β-Ga2O3 [C2/m], Be on Ga's site next to F on O's site, charge +1, spin 1/2, on the Ga site with 4 O at a mean 1.84 Å and the O site with 3 Ga at a mean 1.91 Å, about C1 symmetry; PBEsol on HSE06 geometries; combined contribution of all beryllium atoms to the net spin magnetisation: 0.00 electrons; combined contribution of all fluorine atoms to the net spin magnetisation: 0.01 electrons; combined contribution of all gallium atoms to the net spin magnetisation: -0.02 electrons; combined contribution of all oxygen atoms to the net spin magnetisation: 1.01 electrons